DFT results

According to r2SCAN+rVV10, the ligand transfer F* + AlCl(CH3)2 → Cl* + AlF(CH3)2, which hands Cl to the added Zr atom (originally bonded to 6 F; already with 2 Cl in place of as many F) on β-ZrF4(100) + 1 ZrF4 unit (1.54 nm² slab cell) has a Cl-Zr separation at the saddle point (bond formed in the reaction) of 2.40 angstrom, an Al-F separation at the saddle point (bond formed in the reaction) of 2.74 angstrom, an Al-Cl separation at the saddle point (bond broken in the reaction) of 3.13 angstrom, a F-Zr separation at the saddle point (bond broken in the reaction) of 2.32 angstrom and a lower bound for the TS imaginary mode (magnitude) of 67 cm^-1.